r²SCAN on r²SCAN+rVV10 geometries predicts that an unsupported 6-cation-layer ZrO$_{2}$ (110) slab cleaved from the tetragonal P42/nmc phase (-1.5% biaxially strained bare slab, indexed to a 3.6 × 3.6 × 5.2 Å cell) (remark: not checked against measurements; it may have no barrier to the lower form; only metastable) has a surface energy (mean of both faces, relative to the equally strained crystal) of 1.77 J m⁻², an energy above the unstrained bulk P21/c phase of 581.1 meV per cation and an absolute electrostatic potential energy difference between the vacuum regions on either side of the slab of 0.01 eV.

r²SCAN on r²SCAN+rVV10 geometries predicts that a free-standing (100) film of 2 cation layers cut from antipolar orthorhombic (Pbca) HfO2 (indexed on a 10.0 × 5.2 × 5.0 Å cell, bare) (remark: not checked against measurements) has a surface energy (mean of both faces) of 1.95 J m⁻², a relative energy with the bulk monoclinic (P21/c) phase set to zero of 1643.7 meV per cation, a parent bulk phase energy with the monoclinic (P21/c) bulk set to zero of 44.1 meV per cation and an absolute electrostatic potential energy difference between the vacuum regions on either side of the slab of 0.00 eV.

one-shot HSE06 on r²SCAN+rVV10 orbitals and geometries gives a free-standing (10-10) film of 2 cation layers cut from hexagonal (P-3m1) La2O3 (clean slab, indexed to a 3.9 × 3.9 × 6.1 Å bulk cell) (remark: not checked against measurements; it may have no barrier to the lower form; only metastable) a surface energy (mean of both faces) of 1.23 J m⁻² and an energy relative to the bulk hexagonal (P-3m1) phase of 919.4 meV per cation.

LDA on r²SCAN+rVV10 geometries predicts that an unsupported (100) thin film of I41/amd anatase TiO$_{2}$ with a thickness of 12 metal-atom layers (bare surfaces) (remark: not checked against measurements) has a surface energy (mean of both faces) of 0.92 J m⁻² and an absolute electrostatic potential energy difference between the vacuum regions on either side of the slab of 0.02 eV.

optB88-vdW//rev-vdW-DF2 gives the (310) surface of CoSi [P213] (outer planes as cut: Co/Si/Co/Co at depths of 0.0/0.3/0.4/0.5 Å) (remark: not checked against measurements) a surface energy (at mid-range chemical potentials) of 2.47 J m⁻².

r²SCAN on r²SCAN+rVV10 geometries predicts that a free-standing (101) film of 8 cation layers cut from polar orthorhombic (Pca21) Hf0.5Zr0.5O2 (polar axis c, Hf and Zr in alternate planes, in-plane lattice relaxed, with areas as cut, with 1 × (OH⁻ added on the positive face and H⁺ added on the negative face) per 37 Å² cell) (remark: not checked against measurements) has a surface energy (mean of both faces, relative to the crystal and free H2O at 0 K) of 1.19 J m⁻², an E − E$_{ref}$ (ref.: bulk monoclinic P21/c with isolated H$_{2}$O at 0 K) of 395.4 meV per cation and a parent bulk phase energy with the monoclinic (P21/c) bulk set to zero of 54.6 meV per cation.

optB88-vdW//rev-vdW-DF2 gives a (101)-oriented surface of Al$_{3}$Nb [I4/mmm] (outer planes as cut: Al/Al/Nb/Al at depths of 0.0/0.9/1.8/2.6 Å, axes: 3.8 × 3.8 × 8.6 Å) (remark: not checked against measurements) a surface energy (at mid-range chemical potentials) of 1.87 J m⁻².

r²SCAN on r²SCAN+rVV10 geometries predicts that a free-standing (10-10) film of 12 cation layers cut from α (corundum, R-3c) Al2O3 (indexed on a 4.8 × 4.8 × 13.0 Å cell, with 6 HF taken up on each face per 62 Å² cell) (remark: not checked against measurements) has a surface energy (mean of both faces, relative to the crystal and free HF at 0 K) of -1.14 J m⁻², a ΔE vs. bulk α phase (R$\bar{3}$c) + free HF at 0 K of -183.2 meV per cation and an adsorption energy per HF relative to the bare film (negative if favorable) of -2.270 eV.

Experiment gives Pt (Fm-3m) a mean surface energy of 2.28 J/m² (polycrystal). r²SCAN+rVV10 on rescaled PBEsol geometries gives the (557) surface of Pt [Fm-3m] (unreconstructed, vicinal to (111)) (remark: not checked against measurements; run without spin, though a magnetic state lies lower) a surface energy of 2.14 J m⁻².

rev-vdW-DF2 predicts that the (111) surface of IrAl [Pm-3m] (outer planes as cut: Ir/Al/Ir/Al at depths of 0.0/0.9/1.7/2.6 Å) (remark: not checked against measurements) has a surface energy (at mid-range chemical potentials) of 2.97 J m⁻², a surface energy (Al-poor limit) of 2.59 J m⁻² and a surface energy (Al-rich limit) of 3.35 J m⁻².

RPBE on rescaled PBEsol geometries predicts that the (501) surface of RuAl [Pm-3m] (unreconstructed, vicinal to Al-ended (100), second lowest-energy edge termination in PBEsol at midway chemical potentials, whose least coordinated atom is Al with 8 neighbours, with 0.5 fewer Al atoms per period than the crystal and its terraces would have) (remark: not checked against measurements) has a surface energy (chemical potentials midway between the pure elements' limits) of 1.45 J m⁻².

r²SCAN+rVV10 on rescaled PBEsol geometries predicts that the (5 -1 1) surface of NiAl [Pm-3m] (unreconstructed, vicinal to Al-ended (100), lowest-energy edge termination in PBEsol at midway chemical potentials, whose least coordinated atom is Al with 7 neighbours, with 1 fewer Al atom per period than the crystal and its terraces would have) (remark: not checked against measurements) has a surface energy (chemical potentials midway between the pure elements' limits) of 2.45 J m⁻².

PBEsol on r²SCAN+rVV10 geometries predicts that a free-standing α-Ga$_{2}$O$_{3}$(01$\bar{1}$2) slab (corundum, R$\bar{3}$c) with 8 cation layers (indexed with a = 5.0 Å, b = 5.0 Å, c = 13.4 Å, coverage of 1 H$_{2}$O per 27 Å² on each surface) (remark: the same calculation in r2SCAN+rVV10 missed its lab check) has a surface energy (mean of both faces, relative to the crystal and free H2O at 0 K) of 0.57 J m⁻² and an adsorption energy per H$_{2}$O relative to the bare film (negative if favorable) of -1.367 eV.

rev-vdW-DF2 gives the (100) surface of Mo5Si3 [I4/mcm] (outer planes as cut: Si2/Mo2/Mo2/Si2 at depths of 0.0/0.6/1.0/1.6 Å, axes: 9.7 × 9.7 × 4.9 Å) (remark: not checked against measurements) a surface energy (at mid-range chemical potentials) of 2.57 J m⁻², a surface energy (Si-poor limit) of 2.59 J m⁻² and a surface energy (Si-rich limit) of 2.55 J m⁻².